r²SCAN run on aluminum nitride (Fm3̄m, #225), -3.6% isotropic strain within the (001) plane finished: ε(0) = 20.9; vs experimental value: unstrained AlN (wurtzite, P63mc): static permittivity = 9 (at 1 MHz)
PET-OMAD-S (machine-learned potential) run on HfZrCu2 (P4mm) finished: atomic volume = 16.6 Å³/atom
GGA-PBEsol run on Hf₃ScPd₂Au₆ (I4mm, #107) finished: atomic volume = 17.5 Å³/atom
rSCAN run on Lu₂C₃N₆ (R32, #155), +2.25% isotropic strain within the (101̄0) plane finished: computed band gap = 3.87 eV
optB86b-vdW run on Zn4Si3GeN8 (P1) finished: computed band gap = 3.16 eV
MACE-MPA-0 (machine-learned potential) run on CsKBi₂O₄ (C2, #5) finished: K_0 = 15 GPa
LDA run on chlorine monofluoride (P2₁/c, #14), under 3 GPa pressure finished: atomic volume = 14.4 Å³/atom
LDA run on NbAgCu4 (F-43m) finished: atomic volume = 12.7 Å³/atom
r²SCAN run on Au₄In₇Sb (P4̄3m, #215) finished: ρ_calc = 9.840 g/cm^3, mean NN distance = 2.849 Å, lattice constant a = 6.612 Å, average nearest-neighbor distance at the 4-coordinate Sb site = 2.905 Å
HSE run on Co2PtNiAlSi (I212121), -1% biaxial strain in the (100) plane finished: atomic volume = 13.0 Å³/atom
r²SCAN run on RbLiZnSe₂ (I4̄m2, #119) finished: atomic volume = 24.4 Å³/atom
r²SCAN run on dicobalt silicide (Fm3̄m, #225) finished: net spin moment = 0.29 μB/atom
GGA-PBEsol run on Ti₈ZnCd (Cmmm, #65) (remark: doubtful: it relaxed to a cell whose proportions differ from the given one's by over 8%) finished: atomic volume = 16.6 Å³/atom
r²SCAN run on wolframite-type scandium niobate (P2/c, #13) finished: ε(0) = 25.1
LDA run on Mg₂STe (P3m1, #156), -3% axial strain along [0001] at fixed cross-section finished: elastic strain energy = 5.392 meV/atom, tension-positive uniaxial stress = -2.095 GPa
r²SCAN run on In₅PAs₄ (I4̄, #82) finished: formation energy = -0.39 eV per atom
GFN1-xTB (tight binding) run on Ga₃AlP₂As₂ (P3m1, #156) finished: atomic volume = 22.7 Å³/atom
GGA-PBEsol run on Cd3Pt4Al (I4/mmm) finished: K_0 = 177 GPa
MACE-MPA-0 (machine-learned potential) run on Al₅N₂P₂As (Imm2, #44) (remark: doubtful: it relaxed to a cell whose proportions differ from the given one's by over 8%; without LO-TO splitting) finished: highest Γ-point phonon frequency = 550 cm^-1
HSE run on PdTl2Cl6 (Fm-3m) finished: K_0 = 14 GPa
r2SCAN+D3(BJ) run on SiN₂ (Pa3̄, #205), +1% uniaxial deformation along [110] (remark: without LO-TO splitting) finished: highest Γ-point phonon frequency = 1026 cm^-1
GGA-PBEsol run on Ga₂InSb₂ (P3̄m1, #164) finished: K_0 = 43 GPa
rVV10 run on ZrSnSe₂Te₂ (P3m1, #156) (remark: without LO-TO splitting) finished: highest Γ-point phonon frequency = 214 cm^-1
TASK run on Na₂LaO₆I (R3̄, #148) finished: computed band gap = 3.88 eV